DFT results

Ba5Se4Te (Immm) was studied in PET-OMat-S (machine-learned potential), where its ΔEf equals -1.99 eV/atom.

Experiment gives InAsO4 (phase not stated) a formation enthalpy of -233.8 kcal/mol (298 K). InAsO4 (Cmcm) was studied in PBEsol, where its ΔEf equals -1.45 eV/atom.

Within PET-OMat-S (machine-learned potential), Ge5S2Te3 (Cm, no. 8) (remark: without LO-TO splitting) is found to have a highest phonon wavenumber at q = 0 (without LO–TO splitting) of 252 cm-1.

Within r2SCAN, BaHBrCl (Pm, no. 6) (-0.5% biaxial strain in the (001) plane) is found to have an E_strained − E_unstrained of 0.203 meV/atom.